Simulation summary

## F-passivated 2×1 Si(100) surface with each dimer atom capped by a single F, one impact of a neutral 15 eV Ar atom, incident along the normal, aimed at a point 0.1 Å from the highest atom, which is F, on a line that passes 0.11 Å from F 1.5 Å above the top and 0.60 Å from Si at the top, slab at 0 K, depths below the host's highest atom, negative above it
r2SCAN molecular dynamics results
remark: one trajectory, not a mean
distance of the incident particle from the nearest target atom 1.3 fs into the simulation: 3.24 Å
distance of the incident particle from the nearest target atom 8.9 fs into the simulation: 2.59 Å
distance of the incident particle from the nearest target atom 16.7 fs into the simulation: 1.98 Å
distance of the incident particle from the nearest target atom 23.9 fs into the simulation: 1.66 Å
distance of the incident particle from the nearest target atom 28.5 fs into the simulation: 1.72 Å
distance of the incident particle from the nearest target atom 70 fs into the simulation: 3.58 Å

## clean W(100) surface, one impact of a neutral 8 eV He atom, incident along the normal, on a line that passes 1.36 Å from W at the top and 1.23 Å from W 1.5 Å below the top, slab at 0 K, depths below the host's highest atom, negative above it
r2SCAN molecular dynamics results
remark: one trajectory, not a mean
distance of the incident particle from the nearest target atom 0.7 fs into the simulation: 3.50 Å
distance of the incident particle from the nearest target atom 4 fs into the simulation: 2.91 Å
distance of the incident particle from the nearest target atom 7.3 fs into the simulation: 2.35 Å
distance of the incident particle from the nearest target atom 10.8 fs into the simulation: 1.86 Å
distance of the incident particle from the nearest target atom 14.6 fs into the simulation: 1.53 Å
distance of the incident particle from the nearest target atom 19.1 fs into the simulation: 1.70 Å

## bare Pt(111), one impact of a neutral 4 eV Xe atom, incident at 45° from the normal, on a line that passes 1.31 Å from Pt at the top and 1.61 Å from Pt at the top, slab at 0 K, depths below the host's highest atom, negative above it
r2SCAN molecular dynamics results
remark: one trajectory, not a mean
distance of the incident particle from the nearest target atom 1.3 fs into the simulation: 4.46 Å
distance of the incident particle from the nearest target atom 27.2 fs into the simulation: 3.92 Å
distance of the incident particle from the nearest target atom 53.6 fs into the simulation: 3.40 Å
distance of the incident particle from the nearest target atom 80.1 fs into the simulation: 2.93 Å
distance of the incident particle from the nearest target atom 107.4 fs into the simulation: 2.57 Å
distance of the incident particle from the nearest target atom 137 fs into the simulation: 2.49 Å